1. Li6AsSb (space group P-6m2), (11-20) surface, 6.7 Å film: BLYP VBM depth below vacuum 3.58 eV
2. Mg2Cd3S5 (space group I-4m2), (100) surface, 8.2 Å film: r²SCAN VBM depth below vacuum 6.39 eV
3. CaHgBr2(11-20) slab (space group R-3m, #166), 6.2 Å thin film: MVS VBM depth below vacuum 5.28 eV
4. BaAl2S4 (space group P4/nbm), (100) surface, 3.8 Å film: r²SCAN VBM depth below vacuum 6.07 eV
5. WMo3Se4Te4 (space group Cm), sheet, 3 layers: HSE06+D3 (remark: doubtful) VBM depth below vacuum 5.85 eV
6. Hg3S2Se(010) slab (space group Cc, #9), 6.3 Å thin film: PBEsol VBM depth below vacuum 5.44 eV
7. ullmannite-type IrSbSe(001) slab, 6.2 Å thin film: r²SCAN VBM depth below vacuum 4.98 eV
8. MgCdTe2(110) slab (space group Pmc2_1, #26), 4.0 Å thin film: HSE12s VBM depth below vacuum 6.09 eV
9. Fr2Pd3Te4(110) slab (space group Fmmm, #69), 6.0 Å thin film: PBEsol VBM depth below vacuum 3.28 eV
10. GaAlBi2(11-20) slab (space group R3m, #160), 9.0 Å thin film: N12 VBM depth below vacuum 3.84 eV
11. Ba3In2O4S2(101) slab (space group I4/mmm, #139), 8.4 Å thin film: PBEsol VBM depth below vacuum 4.62 eV
12. KTlCl2(110) slab (space group Fm-3m, #225), 8.0 Å thin film: PBEsol VBM depth below vacuum 5.61 eV